Compound & Symmetry & Case & Method & Remark & Result \\
\hline
Hf3Ti2W & Cmmm & - & r2SCAN+SOC & - & volume 19.5 Å³ per atom \\
ScIn2AlO6 & C2/m & substitutional As impurity at the O site (3-fold site), 1-in-24 replacement & r2SCAN meta-GGA & - & substitution energy 6.49 eV \\
RuIrCuAl & P4mm & substitutional Pd impurity at the Cu site, 1-in-8 replacement & HSE06 hybrid DFT & - & density of states within about 0.4 eV of the Fermi level 0.477 states/eV per atom \\
MnRhCl6 & C2 & freestanding sheet, layer count 2 & rev-vdW-DF2 & - & electron affinity 6.25 eV \\
Sn4GeC3 & Cm & - & DFT-LDA & doubtful: it includes the strain energy of another functional's geometry & energy of mixing from SnGe and SnC in the C2/m structure 178.6 meV/atom \\
arsenic selenide & C2/m & substitutional Mn impurity at the As site (6-fold site), 1-in-12 replacement & r2SCAN+rVV10 & - & lattice constant a 13.56 Å; lattice constant b 3.738 Å; lattice constant c 9.454 Å; mean distance from the doped site to its 6 nearest neighbours 2.594 Å; change in volume per atom -1.439 % \\
HgB2C8N8 & P-3m1 & sheet, 1 layer & HSE06+D3 & - & calculated smallest direct gap 6.459 eV \\
Sr2Zn3As2O2 & I4/mmm & - & vdW-DF3-opt2 & - & calculated band gap 0.51 eV \\
Sc4GaAl2N7 & Cm & neutral Sc monovacancy (site 1 of 4), supercell of 28 atoms & MVS & doubtful: the moment doesn't fit the electron count, so bands are partly filled on this k-mesh & calculated widest gap near the Fermi level 1.683 eV; calculated gap between filled and empty levels 0.000 eV \\
FeGa2Al6 & P-62m & (10-10) face, t_film = 18.2 Å & DFT-LDA & doubtful: it includes the strain energy of another functional's geometry & surface energy 1.16 J/m² \\
Ca3Au4 & R-3 & substitutional Ga impurity at the Au site (site 1 of 3), 1-in-16 replacement & HISS & - & density of states within about 0.4 eV of the Fermi level 0.359 states/eV per atom \\
Zr5In3 & P6_3/mcm & neutral O interstitial defect, supercell of 32 atoms & r2SCAN meta-GGA & - & density of states within about 0.4 eV of the Fermi level 0.892 states/eV per atom \\